DFT results

1. 4H-silicon carbide, phosphorus-on-silicon substitution next to a hydrogen interstitial, 4H polytype, charge +1, spin 1/2, on the hexagonal site of Si, about C3v symmetry, nucleus: Si with 4 C at 1.86 to 1.93 Å, 2.65 Å from the atom with the most spin, mean of 3 alike: HSE06 (remark: this charge is never the stable one; the isotropic part lacks core polarization) isotropic ²⁹Si hyperfine coupling a -42.7 MHz, axial ²⁹Si hyperfine coupling b (A∥ = a + 2b) -1.20 MHz